Computed values

Formula & Symmetry & Case & Theory & Volume [Å³/atom] \\
\hline
ordered Cd0.5Zn0.5S & P-4m2 & -2.4% (001) biaxial strain & PBE+D3(BJ) & 22.2 \\